| formula | space group | functional | result |
|---|---|---|---|
| Ge8Se7S | P-1, no. 2 | r2SCAN+rVV10 | m*_DOS,h 1.3 m₀; Nv at 300 K 3.7e+19 cm^-3; energy separation ΔE to the next valence band 0.40 eV |
| TlF5 (thallium fluoride) | Cm, no. 8 | r2SCAN+rVV10 | m*_DOS,h 17 m₀; Nv at 300 K 1.8e+21 cm^-3; energy separation ΔE to the next valence band 0.04 eV |
| NaSeBr4 | P-1, no. 2 | r2SCAN+rVV10 | m*_DOS,h 1.9 m₀; Nv at 300 K 6.3e+19 cm^-3; energy separation to the next valence band of the same spin 0.82 eV |
| PtSnS4 (platinum tin sulfide) | P2/m, no. 10 | r2SCAN+rVV10 | m*_DOS,h 2.3 m₀; Nv at 300 K 8.9e+19 cm^-3; energy separation ΔE to the next valence band 0.06 eV |
| Tl2BrF3 | C2/m, no. 12 | r2SCAN+rVV10 | m*_DOS,h 5.5 m₀; Nv at 300 K 3.2e+20 cm^-3; energy separation ΔE to the next valence band 0.25 eV |
| Mg2VCl6 | C2/m | r2SCAN+U+rVV10 | m*_DOS,h 18 m₀; Nv at 300 K 2e+21 cm^-3; energy separation to the next valence band of the same spin 0.03 eV |
| TbPSe4 | P-1, no. 2 | r2SCAN+rVV10 | m*_DOS,h 3.3 m₀; Nv at 300 K 1.5e+20 cm^-3; energy separation ΔE to the next valence band 0.08 eV |
| HgAu2Se2 (mercury gold selenide) | C2/m, no. 12 | r2SCAN+rVV10 | m*_DOS,h 0.83 m₀; Nv at 300 K 1.9e+19 cm^-3; energy separation ΔE to the next valence band 0.72 eV |
| UTl2O2S2 | C2/m, no. 12 | r2SCAN+rVV10 | m*_DOS,h 1.4 m₀; Nv at 300 K 4e+19 cm^-3; energy separation ΔE to the next valence band 0.00 eV |
| InGaSe3 | Cmc21 | r2SCAN+rVV10 | m*_DOS,h 2.7 m₀; Nv at 300 K 1.1e+20 cm^-3; energy separation ΔE to the next valence band 0.05 eV |
| InSe (indium selenide) | C2/m, no. 12 | r2SCAN+rVV10 | m*_DOS,h 1.8 m₀; Nv at 300 K 6.2e+19 cm^-3; energy separation ΔE to the next valence band 0.39 eV |
| Cd2BrCl3 | Pm, no. 6 | r2SCAN+rVV10 | m*_DOS,h 4.2 m₀; Nv at 300 K 2.2e+20 cm^-3; energy separation ΔE to the next valence band 0.02 eV |
| MgSc2Br6 (magnesium scandium bromide) | C2/m, no. 12 | r2SCAN+rVV10 | m*_DOS,h 2.9 m₀; Nv at 300 K 1.2e+20 cm^-3; energy separation to the next valence band of the same spin 0.09 eV |
| Au2SnS3 | Cmc21 | r2SCAN+rVV10 | m*_DOS,h 0.91 m₀; Nv at 300 K 2.2e+19 cm^-3; energy separation ΔE to the next valence band 0.61 eV |
| Bi2ZnO4 (bismuth zinc oxide) | C2/m, no. 12 | r2SCAN+rVV10 | m*_DOS,h 1.5 m₀; Nv at 300 K 4.7e+19 cm^-3; energy separation ΔE to the next valence band 0.06 eV |
| In2GaF5 (indium gallium fluoride) | C2/c, no. 15 | r2SCAN+rVV10 | m*_DOS,h 3.3 m₀; Nv at 300 K 1.5e+20 cm^-3; energy separation ΔE to the next valence band 0.19 eV |
| orthorhombic SiAs2 | - | r2SCAN+rVV10 | m*_DOS,h 0.61 m₀; Nv at 300 K 1.2e+19 cm^-3; energy separation ΔE to the next valence band 0.27 eV |
| ScSI | Pmmn, no. 59 | r2SCAN+rVV10 | m*_DOS,h 0.63 m₀; Nv at 300 K 1.3e+19 cm^-3; energy separation ΔE to the next valence band 0.27 eV |
| Sn3BF9 | P21/c, no. 14 | r2SCAN+rVV10 | m*_DOS,h 7.9 m₀; Nv at 300 K 5.6e+20 cm^-3; energy separation ΔE to the next valence band 0.00 eV |
| YCl4 (yttrium chloride) | C2/m, no. 12 | r2SCAN+rVV10 | m*_DOS,h 19 m₀; Nv at 300 K 2.1e+21 cm^-3; energy separation ΔE to the next valence band 0.04 eV |
| BiBr2Cl | C2/m | r2SCAN+rVV10 | m*_DOS,h 2.4 m₀; Nv at 300 K 9.6e+19 cm^-3; energy separation ΔE to the next valence band 0.10 eV |
| C7H7NO6Sr | P-1, no. 2 | r2SCAN+rVV10 | m*_DOS,h 7.3 m₀; Nv at 300 K 5e+20 cm^-3; energy separation ΔE to the next valence band 0.00 eV |
| Li2B2O8H4 | P21/c, no. 14 | r2SCAN+rVV10 | m*_DOS,h 7.6 m₀; Nv at 300 K 5.3e+20 cm^-3; energy separation ΔE to the next valence band 0.00 eV |
| Ca2I3Cl | C2/m, no. 12 | r2SCAN+rVV10 | m*_DOS,h 2.9 m₀; Nv at 300 K 1.3e+20 cm^-3; energy separation ΔE to the next valence band 0.00 eV |
| GdSeAt | Pmmn, no. 59 | r2SCAN+rVV10 | m*_DOS,h 1.4 m₀; Nv at 300 K 4e+19 cm^-3; energy separation to the next valence band of the same spin 0.03 eV |
| Au2Se6As2F12 | P-1, no. 2 | r2SCAN+rVV10 | m*_DOS,h 7.8 m₀; Nv at 300 K 5.5e+20 cm^-3; energy separation ΔE to the next valence band 0.57 eV |
| YNdNBr3 | C2/m, no. 12 | r2SCAN+rVV10 | m*_DOS,h 6.7 m₀; Nv at 300 K 4.4e+20 cm^-3; energy separation ΔE to the next valence band 0.38 eV |
| AsO2 | P21/m, no. 11 | r2SCAN+rVV10 | m*_DOS,h 2.7 m₀; Nv at 300 K 1.1e+20 cm^-3; energy separation ΔE to the next valence band 0.00 eV |
| GaOCl | Pmmn, no. 59 | r2SCAN+rVV10 | m*_DOS,h 9.5 m₀; Nv at 300 K 7.4e+20 cm^-3; energy separation ΔE to the next valence band 0.00 eV |
| KCl5 | Cm | r2SCAN+rVV10 | m*_DOS,h 2.6 m₀; Nv at 300 K 1e+20 cm^-3; energy separation ΔE to the next valence band 0.32 eV |
| NaSnICl2 | P21/m | r2SCAN+rVV10 | m*_DOS,h 5.3 m₀; Nv at 300 K 3.1e+20 cm^-3; energy separation ΔE to the next valence band 0.10 eV |
| MnGeCl4 | C2/m, no. 12 | r2SCAN+U+rVV10 | m*_DOS,h 3.2 m₀; Nv at 300 K 1.4e+20 cm^-3; energy separation to the next valence band of the same spin 0.03 eV |